Computed values

Calculations on rhombohedral Ga2O3 in R-3c, #167 (corundum-type, under pure shear stress along [1-100] on (0001)) with r2SCAN meta-GGA yield an effective elastic constant of the slowest sound wave at shear strain γ = 15.8% of 20.7 GPa.
Calculations on cubic CoAl in Pm-3m, #221 (uniaxial tension along [111] superimposed on a constant hydrostatic tensile stress of 2 GPa, other stress components relaxed, stress and strain relative to the hydrostatic state) with r2SCAN meta-GGA (remark: run without spin, though a magnetic state lies lower at the highest stress) yield a stiffness of the softest long-wavelength acoustic mode at a tensile strain of 20% of 19.0 GPa.
Calculations on Si in P63/mmc (hexagonal-diamond structure, in shear on (0001) along [1-100], other stresses relaxed) with r2SCAN meta-GGA yield an effective elastic constant of the slowest sound wave at shear strain γ = 24.5% of 5.2 GPa.
With r2SCAN meta-GGA, we obtain for cubic Al3Sc in Pm-3m, #221 (Cu3Au-type structure, (111) biaxial tension, in-plane strains equal, out-of-plane direction relaxed) (remark: past the first instability in r2SCAN) a ρv² of the softest acoustic branch as q → 0 (ε_biaxial = 12%) of 10.2 GPa and a ρv² of the softest acoustic branch as q → 0 (ε_biaxial = 14%) of 4.0 GPa.